crystal & space group & system & functional & remark & result \\
\hline
Co$_{10}$CuNi & #8 & - & DFT (r2SCAN) & - & mass per unit volume 9.195 g/cm³; average nearest-neighbor distance 2.447 Å; length of lattice vector a 4.944 Å; b 8.029 Å; c-axis length 6.591 Å; angle β between the conventional lattice vectors a and c 100.8 ° \\
Cd$_2$ZnSe$_3$(010) surface & #44 & 18.9 Å thin film & hybrid DFT (HSE06) & - & ionization energy 6.16 eV \\
Ru$_2$Ni$_2$Cu$_3$ & #160 & - & DFT (r2SCAN) & without LO-TO splitting & maximum zone-center phonon frequency (no LO-TO splitting) 269 1/cm \\
TaNi(001) surface & #129 & 17.3 Å thin film & r²SCAN+rVV10 & - & workfunction 4.70 eV \\
Cs$_2$PoI$_6$(111) surface & #225 & 13.5 Å thin film & hybrid DFT (HSE06) & - & theoretical minimum direct band gap 2.628 eV \\
BaGa & P63/mmc & (11-20) surface, 16.8 Å film & DFT (r2SCAN) & - & workfunction 2.70 eV \\
TmCrO4 & I41/amd & (110) surface, 5.0 Å film & DFT-PBEsol & - & net magnetization 0.17 μB/atom \\
SrIr$_4$Ga$_2$Ge$_4$(001) surface & #121 & 13.4 Å thin film & hybrid DFT (HSE06) & - & workfunction 4.73 eV \\
Ir$_3$NiB$_3$ & #148 & - & PET-OMat-S (machine-learned potential) & - & modulus of rigidity (Hill average) 77.33 GPa; VRH Young's modulus 209.9 GPa; elastic tensor component C$_{11}$ 372.3 GPa; elastic tensor component C$_{12}$ 221.8 GPa; elastic tensor component C$_{13}$ 184.4 GPa; elastic tensor component C$_{33}$ 307.8 GPa \\
BaGa$_2$Ge$_2$ & #63 & neutral germanium self-interstitial, supercell size: 30 atoms & OFR2 & - & electronic DOS in a window of about ±0.4 eV centered on the Fermi energy 0.223 states/eV per atom \\
Zr$_3$O(11$\bar{2}$0) surface & #182 & 5.6 Å thin film & hybrid DFT (HSE06) & - & theoretical bandgap 0.00 eV \\
ZrTi$_3$N$_2$(010) surface & #38 & 13.9 Å thin film & hybrid DFT (HSE06) & - & workfunction 3.58 eV \\
Ce$_2$Pd$_2$Pb(100) surface & #127 & 3.9 Å thin film & DFT-PBEsol & - & workfunction 3.21 eV \\
CaCl2 & P42/mnm & (101) surface, 13.9 Å film & HSEsol & doubtful: it includes the strain energy of another functional's geometry & surface energy γ 0.33 J/m^2 \\
tialite (aluminum titanate) & - & substitutional ruthenium impurity at the aluminum site, substituted fraction x = 1/12 & hybrid DFT (HSE06) & - & length of lattice vector a 3.620 Å; b 9.383 Å; c-axis length 9.641 Å; doped-site bond distance d$_{avg}$, averaged over the 6 nearest neighbours 2.027 Å; ΔV/V (per-atom volumes) 1.329 % \\
Y$_2$ZrIr$_3$(10$\bar{1}$0) surface & #194 & 4.9 Å thin film & HSEsol & - & theoretical bandgap 0.00 eV \\